Simulation summary

Q: What does LDA give for a VPdAu(110) slab in I4mm (d_slab = 7.8 Å)?
A: The workfunction is 4.68 eV.

Task: estimate the r2SCAN+SOC result for an YScAuAg(110) slab in P4mm (d_slab = 7.3 Å).
Answer: workfunction 3.36 eV

Task: estimate the r²SCAN result for a SrCaRhGa(11-20) slab in R3m (d_slab = 4.3 Å).
Answer: workfunction 2.64 eV

Q: What does LDA give for the (10-10) surface of Ca2Pd in P-62m (13.6 Å film)?
A: The workfunction is 1.71 eV.

Task: estimate the HSE06 result for a thin (110)-oriented layer of ZrPd2In (~7 Å thick).
Answer: workfunction 4.23 eV

Q: What does PBEsol give for a PuIr2Si2(100) slab in P4/nmm (d_slab = 4.1 Å) (remark: not the ground state)?
A: The workfunction is 4.32 eV.

Q: What does HSE06 give for a LaRhGa(100) slab in P4/nmm (d_slab = 6.4 Å)?
A: The workfunction is 3.02 eV.

Q: What does mBEEF give for a thin (10-10)-oriented layer of Ta2NbP3 (t_film ≈ 10 Å, surface ∥ parent {11-20}_hex)?
A: The workfunction is 4.10 eV.

Task: estimate the r²SCAN result for a Ba2Ag3In6(10-10) slab in P-62m (d_slab = 22.3 Å).
Answer: workfunction 3.05 eV

Q: What does PBEsol give for a thin (001)-oriented layer of Pd2AuCu2 (t_film ≈ 9 Å, surface ∥ parent {110}_tet)?
A: The workfunction is 4.75 eV.

Task: estimate the PBEsol result for a CoPdSi(100) slab in P4/nmm (d_slab = 7.0 Å).
Answer: workfunction 4.84 eV

Q: What does r2SCAN+rVV10 give for the (110) surface of Ti4Co5Ag in P4/mmm (6.3 Å film)?
A: The workfunction is 4.49 eV.

Q: What does HISS give for a Ni2Se3(10-11) slab in R-3c (d_slab = 5.0 Å)?
A: The workfunction is 5.65 eV.

Task: estimate the HSE06 result for a BaY4In5(101) slab in P4/mmm (d_slab = 11.1 Å).
Answer: workfunction 3.21 eV

Q: What does MS-B86bl give for the (010) surface of TiW3 in Immm (6.6 Å film)?
A: The workfunction is 4.68 eV.

Q: What does PBEsol give for a Mg6ZnIn2(10-10) slab in P-62m (d_slab = 7.0 Å)?
A: The workfunction is 3.95 eV.

Task: estimate the MS1 result for a BaSr2Cu(11-20) slab in R-3m (d_slab = 10.9 Å).
Answer: workfunction 2.43 eV

Q: What does HSE06 give for a Co5Se8(001) slab in F-43m (d_slab = 9.7 Å)?
A: The workfunction is 5.40 eV.

Q: What does HSE12s give for a ScAuAg(110) slab in P4/mmm (d_slab = 7.4 Å)?
A: The workfunction is 4.07 eV.

Task: estimate the r2SCAN+D3(BJ) result for a ScSbTe(100) slab in I4/mmm (d_slab = 6.2 Å).
Answer: workfunction 4.76 eV

Q: What does r²SCAN give for a MgTaRu2(110) slab in Fm-3m (d_slab = 4.4 Å)?
A: The workfunction is 4.44 eV.

Task: estimate the vdW-DF3-opt2 result for an YPdAuIn(110) slab in F-43m (d_slab = 9.6 Å).
Answer: workfunction 3.88 eV

Task: estimate the HSE06 result for the (110) surface of TaAu2Cu in P4mm (6.1 Å film).
Answer: workfunction 4.47 eV

Q: What does r²SCAN give for the (100) surface of CoAl3 in P42/mnm (12.4 Å film)?
A: The workfunction is 4.30 eV.